Calculated properties

| compound | symmetry | theory | remark | magnetic moment per atom [Bohr magnetons per atom] |
|---|---|---|---|---|
| SrSO4 | #63 | r2SCAN meta-GGA | - | 0.0 |
| ZrTiSi | #129 | r2SCAN meta-GGA | the magnetic order is undecided | 0.0 |